| crystal | symmetry | case | observed | method | remark | result |
|---|---|---|---|---|---|---|
| rock-salt HfN | Fm-3m | (110) surface, 8.0 Å film | HfN (Fm-3m): work function 3.7 eV | DFT-PBEsol | - | work function 3.7 eV |
| WMoSi4 | - | (010)-oriented film, film thickness ca. 8 Å, Miller indices {001} in the underlying tetragonal lattice, As substitution at the outermost Si positions | - | PW91 | doubtful | work function 4.8 eV |
| Te2GeO6 (010) | No. 14 | 13.8 Å thick layer | - | DFT-PBEsol | - | calculated band gap 2.6 eV |
| BiSb3S3Te3 | No. 8 | isolated sheet, 1 monolayer | - | PBE+D3(BJ) | - | cleavage energy 0.5 J/m² |
| R8 Sn | R-3 | - | - | RPBE+D3 | - | density of states within about 0.2 eV of the Fermi level 0.193 states/eV per atom |
| WSSe | No. 156 | isolated sheet, 4L | - | r²SCAN+D3(BJ) | doubtful | electron affinity 3.4 eV |
| Li2Ga | - | (010)-oriented film, thickness ~9 Å, Pd replacing the outermost Li atoms | - | DFT-PBEsol | - | work function 4.3 eV |
| CdTiBrCl5 | - | isolated sheet | - | DFT-PBEsol | - | electron affinity 5.7 eV |
| Zn3SSeTe | P3m1 | Bi substituting for S (site 2 of 2), 1 in 6 | - | DFT (LDA) | doubtful: it includes the strain energy of another functional's geometry | substitution energy 3.1 eV |
| ZrTiSi2 | Pmn21 | Hf substituting for Zr, under -3% of biaxial strain in the (001) plane (on the ordered crystal's own axes), 25% Hf | - | DFT-PBE | - | density of states within about 0.4 eV of the Fermi level 0.355 states/eV per atom |
| TiSiC2 | No. 160 | Ti-site Bi (Bi_Ti), 1/7 substitution | - | DFT-PBE | - | lattice constant a 3.208 Å; lattice constant c 16.38 Å; mean distance from the doped site to its 4 nearest neighbours 2.247 Å; change in volume per atom 2.766 % |
| Fe2Co | Fmmm | - | - | DFT-PBE | - | volume 11 Å³ per atom |
| TiRuO4 (100) | No. 65 | 6.4 Å thick layer | - | DFT-PBEsol | - | density of states within about 0.2 eV of the Fermi level 0.687 states/eV per atom |
| InAl4Sb5 (11-20) | No. 160 | 8.8 Å thick layer | - | DFT-PBEsol | - | surface energy 0.6 J/m² |
| Ta3Nb3Fe7 | No. 160 | - | - | SevenNet-l3i5 (machine-learned potential) | - | bulk modulus 197 GPa |
| InGaSe2 | P-3m1 | - | - | DFT (LDA) | - | hole mass (harmonic mean over directions) 0.116 m_e |